Measurements on CeNi5 (P6/mmm) find a formation enthalpy of -199 kJ/mol, or -0.344 eV/atom (CaCu5 type). r2SCAN meta-GGA predicts that hexagonal CeNi5 (space group P6/mmm) has an enthalpy of formation of -0.3 eV per atom.

r2SCAN meta-GGA gives tetragonal TaPt6Ag (space group P4/mmm) an enthalpy of formation of -0.5 eV per atom.

r2SCAN meta-GGA predicts that orthorhombic IrZnIn (space group Imma) has an enthalpy of formation of -0.3 eV per atom.

r2SCAN meta-GGA gives tetragonal Ca2PdAu (space group P4/mmm) an enthalpy of formation of -0.8 eV per atom.

r2SCAN meta-GGA predicts that cubic Cs4SrCd3F12 (space group Im-3m) has an enthalpy of formation of -3.0 eV per atom.

r2SCAN meta-GGA predicts that monoclinic Cm2OS2 (space group P2_1/c) has an enthalpy of formation of -2.8 eV per atom.

r2SCAN meta-GGA predicts that cubic MgHfRhCu (space group F-43m) has an enthalpy of formation of -0.5 eV per atom.

r2SCAN meta-GGA gives hexagonal SrPt6Ga4 (space group P-6m2) an enthalpy of formation of -0.8 eV per atom.